First-principles data

Ag4CuInSn2 (space group Pm), -2% biaxial strain in the (010) plane; PBE; electronic density of states near the Fermi level (within about 0.2 eV): 0.321 states/eV per atom; average in-plane stress (σxx + σyy)/2 (tensile > 0): -1.432 GPa